Computed values

Within r²SCAN+U+rVV10, iron(II) metasilicate (Pbca) is found to have a modulus of elasticity in shear of 57 GPa and a Young's modulus E of 146 GPa. When it is measured, the shear modulus is 52 GPa (ferrosilite, 298 K, Voigt-Reuss-Hill average).

Mg2NbN3 (Cmc2_1) was studied in r2SCAN meta-GGA, where its modulus of elasticity in shear equals 52 GPa and its Young's modulus E equals 137 GPa.

Within DFT (PBEsol), CoTiN (P4/nmm) is found to have a modulus of elasticity in shear of 151 GPa and a Young's modulus E of 378 GPa.

Within r2SCAN meta-GGA, SrCeBiAuO6 (Pm) is found to have a modulus of elasticity in shear of 38 GPa and a Young's modulus E of 102 GPa.

ordered Mg0.5Cd0.5Se (Pna2_1) was studied in r²SCAN+rVV10, where its modulus of elasticity in shear equals 15 GPa and its Young's modulus E equals 42 GPa.

Within r2SCAN meta-GGA, MgSi (P2_1/m) is found to have a modulus of elasticity in shear of 37 GPa and a Young's modulus E of 93 GPa.

BaGeSb2 (I-42d) was studied in r2SCAN meta-GGA, where its modulus of elasticity in shear equals 11 GPa and its Young's modulus E equals 30 GPa.

Within r²SCAN+U, LiMnO2 (Pmmn) is found to have a modulus of elasticity in shear of 76 GPa and a Young's modulus E of 187 GPa.

Within r2SCAN meta-GGA, chromium titanium aluminium carbide (P6_3/mmc) is found to have a modulus of elasticity in shear of 136 GPa and a Young's modulus E of 320 GPa. Measurements on it find a shear modulus of 133 GPa (ceramic) and a Young's modulus of 315 GPa (ceramic).

Within r²SCAN+rVV10, ScPdAs (Pnma) is found to have a modulus of elasticity in shear of 63 GPa and a Young's modulus E of 163 GPa.

Within r2SCAN meta-GGA, Co2GaAs (P-6m2) is found to have a modulus of elasticity in shear of 60 GPa and a Young's modulus E of 160 GPa.

Ba2AgSb (Fm-3m) was studied in r²SCAN+rVV10, where its modulus of elasticity in shear equals 20 GPa and its Young's modulus E equals 49 GPa.